Nb7Ge (space group Pm-3)
functional: DFT (PBEsol)
density: 8.691 g/cm³
mean distance to the nearest neighbour: 2.637 Å
lattice constant a: 5.169 Å
mean distance from the Nb site to its first shell of neighbours: 2.989 Å

tetragonal Cd$_5$OTe$_4$ (space group I$\bar{4}$m2, tetragonal)
functional: DFT (r2SCAN)
density: 6.020 g/cm³
mean distance to the nearest neighbour: 2.668 Å
lattice constant a: 4.485 Å
lattice constant c: 29.85 Å
mean distance from the Te site to its 4 nearest neighbours: 2.823 Å

La2HfZrO7 (space group Cm), at 15 GPa
functional: DFT (r2SCAN)
density: 7.923 g/cm³
mean distance to the nearest neighbour: 2.152 Å
shortest distance from Hf to its first shell of neighbours: 2.118 Å
longest distance from Hf to its first shell of neighbours: 2.121 Å
change in volume: -30.75 %

Cu4LiI5 (space group R-3m)
functional: DFT (r2SCAN)
density: 6.194 g/cm³
mean distance to the nearest neighbour: 2.875 Å
lattice constant a: 4.079 Å
lattice constant c: 49.98 Å
mean distance from the Cu site to its 6 nearest neighbours: 2.866 Å

cubic As$_4$BaNa$_4$Sr$_3$ (space group P$\bar{4}$3m, cubic)
functional: DFT (r2SCAN)
density: 3.420 g/cm³
mean distance to the nearest neighbour: 3.127 Å
lattice constant a: 7.271 Å
mean distance from Sr to its 4 nearest neighbours: 3.127 Å
mean distance from Ba to its 4 nearest neighbours: 3.216 Å

monoclinic HfMo$_2$Si$_4$Ti (space group Pm, monoclinic)
functional: DFT (r2SCAN)
density: 7.372 g/cm³
mean distance to the nearest neighbour: 2.536 Å
lattice constant a: 4.927 Å
lattice constant b: 4.013 Å
lattice constant c: 6.051 Å
β of the conventional cell: 92.45 °

tetragonal CSi$_2$Ta$_2$Y (space group P4/mmm, tetragonal)
functional: DFT (r2SCAN)
density: 8.560 g/cm³
mean distance to the nearest neighbour: 2.305 Å
lattice constant a: 4.267 Å
lattice constant c: 5.530 Å
mean distance from the Ta site to its 2 nearest neighbours: 2.133 Å

RbLaO2 (space group R3m)
functional: DFT (r2SCAN)
density: 5.356 g/cm³
mean distance to the nearest neighbour: 2.580 Å
lattice constant a: 3.712 Å
lattice constant c: 19.98 Å
mean distance from the Rb site to its 6 nearest neighbours: 3.017 Å

monoclinic Al$_3$InO$_8$Sn (space group Cm, monoclinic)
functional: DFT (r2SCAN)
density: 4.871 g/cm³
mean distance to the nearest neighbour: 1.854 Å
lattice constant a: 12.14 Å
lattice constant b: 3.090 Å
lattice constant c: 9.597 Å
β of the conventional cell: 123.1 °

In4BAs5 (space group R3m)
functional: DFT (r2SCAN)
density: 5.466 g/cm³
mean distance to the nearest neighbour: 2.476 Å
lattice constant a: 4.161 Å
lattice constant c: 51.34 Å
mean distance from the As site to its first shell of neighbours: 2.551 Å

cubic InIrZnZr (space group F$\bar{4}$3m, cubic)
functional: DFT (r2SCAN)
density: 11.10 g/cm³
mean distance to the nearest neighbour: 2.824 Å
lattice constant a: 6.522 Å
mean distance from the Zn site to its 8 nearest neighbours: 2.824 Å

YPdP (space group P63/mmc)
functional: DFT (PBEsol)
density: 6.857 g/cm³
mean distance to the nearest neighbour: 2.589 Å
lattice constant a: 4.109 Å
lattice constant c: 7.495 Å
mean distance from the Y site to its 12 nearest neighbours: 3.023 Å

orthorhombic IrPt$_3$ (space group Pmmm, orthorhombic)
functional: DFT (r2SCAN)
density: 21.50 g/cm³
mean distance to the nearest neighbour: 2.732 Å
lattice constant a: 2.784 Å
lattice constant b: 3.891 Å
lattice constant c: 5.544 Å
mean distance from the Pt site to its 12 nearest neighbours: 2.773 Å

rhombohedral O$_2$P$_2$Pt (space group R$\bar{3}$m, rhombohedral), pressurized to 3 GPa
functional: r2SCAN+rVV10
density: 6.545 g/cm³
mean distance to the nearest neighbour: 2.060 Å

monoclinic ClCsKO$_2$ (space group Cm, monoclinic)
functional: DFT (r2SCAN)
density: 2.924 g/cm³
mean distance to the nearest neighbour: 2.337 Å
lattice constant a: 7.456 Å
lattice constant b: 4.783 Å
lattice constant c: 7.949 Å
β of the conventional cell: 106.4 °

MnMoS4 (space group P2/m)
functional: r2SCAN+rVV10
density: 4.053 g/cm³
mean distance to the nearest neighbour: 2.376 Å
mean distance from Mn to its 6 nearest neighbours: 2.364 Å
mean distance from Mo to its 6 nearest neighbours: 2.427 Å

CsKLi2Te2 (space group P-3m1)
functional: DFT (PBEsol)
density: 3.792 g/cm³
mean distance to the nearest neighbour: 3.139 Å
lattice constant a: 5.014 Å
lattice constant c: 8.871 Å
mean distance from the Li site to its 7 nearest neighbours: 3.070 Å

tetragonal AlCd$_2$LiO$_4$ (space group I$\bar{4}$2m, tetragonal)
functional: DFT (r2SCAN)
density: 5.116 g/cm³
mean distance to the nearest neighbour: 1.916 Å
lattice constant a: 4.726 Å
lattice constant c: 9.382 Å
mean distance from the Cd site to its 4 nearest neighbours: 2.178 Å

orthorhombic BFSe (space group Amm2, orthorhombic)
functional: HSE06+D3
density: 2.877 g/cm³
mean distance to the nearest neighbour: 1.527 Å
lattice constant a: 3.173 Å
lattice constant b: 6.957 Å
lattice constant c: 5.689 Å
mean distance from the Se site to its 2 nearest neighbours: 1.954 Å

orthorhombic OPb$_2$S (space group Pmc2$_1$, orthorhombic)
functional: rVV10
density: 7.653 g/cm³
mean distance to the nearest neighbour: 2.506 Å
lattice constant a: 5.475 Å
lattice constant b: 5.928 Å
lattice constant c: 6.183 Å
mean distance from O to its 4 nearest neighbours: 2.557 Å

orthorhombic Mo$_3$Si$_2$Ti (space group Fmm2, orthorhombic)
functional: DFT (r2SCAN)
density: 7.440 g/cm³
mean distance to the nearest neighbour: 2.529 Å
lattice constant a: 4.958 Å
lattice constant b: 8.452 Å
lattice constant c: 8.349 Å
mean distance from Ti to its 15 nearest neighbours: 2.924 Å

CsLi2AsBr6 (space group R-3)
functional: DFT (r2SCAN)
density: 3.377 g/cm³
mean distance to the nearest neighbour: 2.771 Å
lattice constant a: 6.783 Å
lattice constant c: 25.96 Å
mean distance from the Cs site to its 6 nearest neighbours: 3.646 Å

rhombohedral Lu$_3$MoO$_6$ (space group R$\bar{3}$, rhombohedral)
functional: DFT (PBEsol)
density: 9.009 g/cm³
mean distance to the nearest neighbour: 2.129 Å
lattice constant a: 9.244 Å
lattice constant c: 10.71 Å
mean distance from the Lu site to its 6 nearest neighbours: 2.221 Å

HfSi3C4 (space group R3m)
functional: DFT (r2SCAN)
density: 5.532 g/cm³
mean distance to the nearest neighbour: 1.919 Å
lattice constant a: 3.181 Å
lattice constant c: 31.94 Å
mean distance from the Hf site to its 4 nearest neighbours: 2.107 Å

orthorhombic AgIn$_2$LaPt$_2$ (space group Cccm, orthorhombic)
functional: DFT (r2SCAN)
density: 11.21 g/cm³
mean distance to the nearest neighbour: 2.850 Å
lattice constant a: 5.869 Å
lattice constant b: 9.998 Å
lattice constant c: 8.749 Å
mean distance from the In site to its 6 nearest neighbours: 2.758 Å

wolframite-type ScTaO4 (space group P2/c)
functional: DFT (r2SCAN)
density: 6.891 g/cm³
mean distance to the nearest neighbour: 1.952 Å
lattice constant a: 4.806 Å
lattice constant b: 5.690 Å
lattice constant c: 5.111 Å
β of the conventional cell: 91.42 °

tetragonal Ag$_2$BaP$_2$ (space group I4/mmm, tetragonal)
functional: DFT (PBEsol)
density: 6.771 g/cm³
mean distance to the nearest neighbour: 2.644 Å
lattice constant a: 4.446 Å
lattice constant c: 10.30 Å
mean distance from the Ag site to its 4 nearest neighbours: 2.642 Å

tetragonal AsCaLi (space group P4/nmm, tetragonal)
functional: DFT (r2SCAN)
density: 2.374 g/cm³
mean distance to the nearest neighbour: 2.603 Å
lattice constant a: 5.105 Å
lattice constant c: 6.545 Å
mean distance from the Li site to its first shell of neighbours: 2.451 Å

monoclinic LiMnNaScSe$_4$ (space group P2/m, monoclinic)
functional: DFT (r2SCAN)
density: 4.350 g/cm³
mean distance to the nearest neighbour: 2.704 Å
lattice constant a: 6.615 Å
lattice constant b: 3.852 Å
lattice constant c: 7.036 Å
β of the conventional cell: 108.4 °

rhombohedral F$_6$PtZn (space group R$\bar{3}$, rhombohedral)
functional: DFT (r2SCAN)
density: 6.324 g/cm³
mean distance to the nearest neighbour: 1.955 Å
lattice constant a: 4.970 Å
lattice constant c: 13.79 Å
mean distance from the Zn site to its 6 nearest neighbours: 2.016 Å
experimental value: density 6.31 g/cm³ (LiSbF6 type, powder), a = 4.98, c = 13.83 Å (LiSbF6 type, powder)

ScGaF6 (space group R-3)
functional: DFT (r2SCAN)
density: 3.550 g/cm³
mean distance to the nearest neighbour: 1.903 Å
lattice constant a: 5.229 Å
lattice constant c: 13.55 Å
mean distance from the Sc site to its 6 nearest neighbours: 2.017 Å

triclinic In$_2$MgS$_2$Se$_2$ (space group P1, triclinic)
functional: DFT (r2SCAN)
density: 4.150 g/cm³
mean distance to the nearest neighbour: 2.502 Å
lattice constant a: 5.745 Å
lattice constant b: 5.797 Å
lattice constant c: 6.981 Å
mean distance from Se to its 3 nearest neighbours: 2.593 Å